[PBE] potassium neptunium oxide KNpO3 (space group #221): formation enthalpy = -2.67 eV/atom
[r²SCAN] ZnPt(CN)3 (space group P21/m): formation enthalpy = 0.27 eV/atom